When a neutral Cr vacancy in RbLiCrO4 (space group P31c) (42-atom cell) is calculated with r2SCAN+rVV10, the net spin moment of the cell is 6 μB and the largest spin moment on one atom is 1.435 μB.
We ran r2SCAN+D3(BJ) on a 2D form of monoclinic Ti2Sn3S4Se6 (space group Cm) (1 layer) (remark: doubtful) and found that its electron affinity is 5.48 eV.
When a neutral O-site vacancy (VO) (next to 1 Sc and 1 Ta) in trigonal K3ScTa2O9 (space group P-3m1) (30-atom cell, from the pure elements) is calculated with SevenNet-0 (machine-learned potential), the formation energy is -0.64 eV.
When neutral Nb on the Ru site (NbRu) in tetragonal ZrNbRu2 (space group P4/mmm) (32-atom cell, from the pure elements) is calculated with DFT-r2SCAN, the formation energy is 0.01 eV.
We ran DFT-r2SCAN on Mg3HfPd4 (space group P4/mmm) and found that its volume is 16.5 Å³ per atom.
When the (110) surface of Hf3TaRh2 (space group P4/mmm) (9.2 Å film) is calculated with optB88-vdW, the density of states within about 0.2 eV of the Fermi level is 0.791 states/eV per atom.
We ran HSE12s on Bi substituting for Te (site 5 of 6) in HfMo3Se2Te6 (space group P3m1) (1 in 24) and found that its density of states within about 0.4 eV of the Fermi level is 0.224 states/eV per atom.
When Ga substituting for Ge (GaGe) in hexagonal CrCoGe (space group P6_3/mmc) (1 in 12) is calculated with MACE-MPA-0 (machine-learned potential), the substitution energy is 0.00 eV.
When a neutral Mg-on-Rh antisite in MgRh3Zn2O8 (space group R-3m) (28-atom cell) is calculated with r2SCAN+D3(BJ)+SOC, the density of states within about 0.4 eV of the Fermi level is 0.546 states/eV per atom.
We ran DFT-r2SCAN on a film with its surfaces parallel to the (010) planes of La2YRhPd2Sn3 (about 13 Å thick ({10-10} on the underlying hexagonal axes)) and found that its work function is 2.61 eV.
We ran DFT-PBEsol on Ag substituting for Cu in NpCu2Ge2 (space group I4/mmm) (1 in 10) and found that its substitution energy is 0.59 eV.
When a neutral Ra-site vacancy (v(Ra)) in cubic Ra2VNbO6 (space group Fm-3m) (30-atom cell, from the pure elements) is calculated with DFT-r2SCAN (remark: not the ground state), the formation energy is 5.44 eV.
We ran GAM on TiNiZnIn (space group F-43m) and found that its density of states within about 0.4 eV of the Fermi level is 0.616 states/eV per atom.
We ran DFT-HSE06 on S substituting for P (SP) in hexagonal SrPdP (space group P6_3/mmc) (1 in 8) (remark: doubtful) and found that its density of states within about 0.4 eV of the Fermi level is 0.241 states/eV per atom.
We ran DFT-r2SCAN on a film with its surfaces parallel to the (010) planes of Ti5In (about 12 Å thick, with Zr for the outermost Ti) and found that its density of states within about 0.2 eV of the Fermi level is 1.009 states/eV per atom, its spin polarisation near the Fermi level is 0.46 % and its largest spin moment on one atom is 0.258 μB.
When Cu2CdGeSTe3 (space group Cm) is calculated with DFT (LDA), the computed band gap is 0.00 eV.
We ran DFT-HSE06 on Zn substituting for Ag in CaAg2S2 (space group P-3m1) (1 in 18) and found that its substitution energy is 0.53 eV.
When trigonal Co2Ag (space group P-3m1) is calculated with MACE-MPA-0 (machine-learned potential), the bulk modulus is 153 GPa.
We ran DFT (LDA) on Pb substituting for Fe (PbFe) (next to 4 Fe and 4 Si) in cubic Fe3Si (space group Fm-3m) (1 in 24) (remark: doubtful: it includes the strain energy of another functional's geometry) and found that its substitution energy is 5.73 eV.
We ran PET-OMAD-S (machine-learned potential) on CsRbNa2Zn2S4 (space group C2) and found that its volume is 25.4 Å³ per atom.
We ran PBEsol+DMFT on a 2D form of monoclinic Co2TeO3Cl2 (space group P2_1/m) (1 layer) and found that its largest lasting moment of a d shell in the paramagnet is 2.879 μB and its largest instantaneous moment of a d shell is 2.902 μB.
When cubic Mn8Fe3NiAs4 (space group P-43m) is calculated with DFT-PBEsol (remark: doubtful), the density of states within about 0.4 eV of the Fermi level is 0.821 states/eV per atom, the spin polarisation near the Fermi level is 52.45 %, the largest spin moment on one atom is 2.700 μB and the energy of mixing from Mn2FeAs and Mn2NiAs in the F-43m structure is 0.301 meV/atom.
When Zr4Ir4Fe3Co (space group P2/m) is calculated with MACE-MPA-0 (machine-learned potential), the formation energy is -0.58 eV per atom.
When a (100)-oriented tetragonal Ba3Sn2 surface (space group P4_32_12) (6.5 Å film) is calculated with DFT (LDA), the work function is 2.38 eV.
When monoclinic CdSbSe2I (space group C2/m) is calculated with DFT-PBEsol (remark: doubtful), the hole mass (harmonic mean over directions) is 0.838 m_e.
When rhombohedral LuScC3N6 (space group R3) is calculated with DFT-r2SCAN, the volume is 14.4 Å³ per atom.
When a (010)-oriented monoclinic YHOSe surface (space group P2_1/m) (5.9 Å film) is calculated with DFT-HSE06, the computed band gap is 3.26 eV.
We ran PET-MAD-S 1.6 (machine-learned potential) on a neutral As-site vacancy (VAs) (site 2 of 6) in monoclinic In8PAs6Sb (space group Cm) (32-atom cell, from the pure elements) and found that its formation energy is 2.61 eV.
When a 2D form of orthorhombic BiNO4 (space group Aem2) (2 layers) is calculated with r2SCAN+D3(BJ)-ATM, the cleavage energy is 0.22 J/m².
We ran DFT-PBEsol on Ca substituting for Ba (CaBa) (10-fold site) in monoclinic BaIrO3 (space group C2/c) (1 in 6) and found that its lattice constant a is 5.676 Å, its lattice constant b is 9.779 Å, its lattice constant c is 14.22 Å, its mean distance from the doped site to its 10 nearest neighbours is 2.684 Å and its change in volume per atom is -1.696 %.
We ran DFT-PBEsol on a (010)-oriented orthorhombic ordered Cs0.5K0.5C surface (space group Pnma) (11.7 Å film) and found that its computed smallest direct gap is 2.566 eV.
We ran DFT-HSE06 on a (110)-oriented L21 MnPd2In surface (8.9 Å film) and found that its computed band gap is 0.00 eV.